{"compound": "Cs2OsO2Cl4", "space_group": "I4/mmm", "system": "S substituting for Cl, 6.25% S", "method": "PBEsol", "remark": "doubtful", "calculated widest gap near the Fermi level [eV]": 0.607}
{"compound": "Sn2CN2O", "space_group": "Pccn", "system": "Br substituting for O, 1 in 8", "method": "r2SCAN+rVV10", "calculated widest gap near the Fermi level [eV]": 0.631, "calculated gap between filled and empty levels [eV]": 0.602}